Task: estimate the DFT-r2SCAN result for interstitial Cr in zinc-blende GeSi (F-43m) (ordered model, charge +1, 5 unpaired electrons).
Answer: onsite force constant Φii of the chromium atom along any direction 5.1 eV/Å²